Simulation summary

| Crystal | Symmetry | Case | Method | Volume per atom [Å³/atom] |
|---|---|---|---|---|
| YNiB2 | Amm2 | +0.75% uniaxial strain along [100] | r2SCAN+rVV10 | 14 |